When the (001) surface plane of AgIn$_{4}$ in I4/m, no. 87 (9.8 Å thin film) is calculated with r2SCAN+SOC (remark: doubtful: the cells may differ in a second way, such as a distortion that only some of them made, so their differences needn't come from the stated change), the surface energy per unit area is 0.3 J/m^2.
When the (100) surface plane of Au$_{3}$KSn$_{3}$ in Pmmn, no. 59 (11.6 Å thin film) is calculated with HSE06 (remark: doubtful: it includes the strain energy of another functional's geometry), the surface energy per unit area is 0.5 J/m^2.
When the (11-20) surface plane of Br$_{6}$GeScTl in P312, no. 149 (10.5 Å thin film) is calculated with r2SCAN, the surface energy per unit area is 0.2 J/m^2.
When the (10-10) surface plane of Cu$_{2}$NiSr in R-3m, no. 166 (7.1 Å thin film) is calculated with HSE06 (remark: doubtful: it includes the strain energy of another functional's geometry), the surface energy per unit area is 1.1 J/m^2.
We ran PET-OMat-S (machine-learned potential) on the (001) surface of Sc5Co2 in C2/c (15.8 Å film) and found that its surface energy per unit area is 1.3 J/m^2.
We ran SevenNet-l3i5 (machine-learned potential) on the (11-20) surface plane of AlAs$_{4}$Ga$_{4}$Sb in R3m, no. 160 (4.1 Å thin film) and found that its surface energy per unit area is 0.4 J/m^2.
When the (110) surface plane of AlIrRhZn in F-43m, no. 216 (4.2 Å thin film) is calculated with HSE06 (remark: doubtful: it includes the strain energy of another functional's geometry), the surface energy per unit area is 2.3 J/m^2.
When the (010) surface plane of PdSiTi in Pnma, no. 62 (5.6 Å thin film) is calculated with r2SCAN+D3(BJ), the surface energy per unit area is 2.8 J/m^2.
When the (10-10) surface plane of NiRu$_{2}$Sc$_{3}$Sn$_{3}$ in P-62m, no. 189 (19.2 Å thin film) is calculated with PBEsol, the surface energy per unit area is 1.7 J/m^2.
We ran r2SCAN on the (110) surface plane of AgPtScZn in F-43m, no. 216 (11.3 Å thin film) and found that its surface energy per unit area is 1.1 J/m^2.
We ran r2SCAN on the (001) surface of Co5Se8 in F-43m (4.8 Å film) and found that its surface energy per unit area is 0.4 J/m^2.
We ran r2SCAN on the (11-20) surface of NbW2AlN4 in P3m1 (4.5 Å film) and found that its surface energy per unit area is 1.5 J/m^2.
When the (110) surface plane of B2 RhSm (9.7 Å thin film) is calculated with PBEsol, the surface energy per unit area is 1.0 J/m^2.
When the (101) surface of FeBi2 in I4/mcm (8.7 Å film) is calculated with r2SCAN (remark: doubtful: it includes the strain energy of another functional's geometry), the surface energy per unit area is 0.3 J/m^2.
We ran r2SCAN+rVV10 on the (110) surface of CsHO in Pnma (9.2 Å film) and found that its surface energy per unit area is 0.3 J/m^2.
We ran HSE06 on the (110) surface of Sc2ZnGa in Fm-3m (4.7 Å film) (remark: doubtful: it includes the strain energy of another functional's geometry) and found that its surface energy per unit area is 1.4 J/m^2.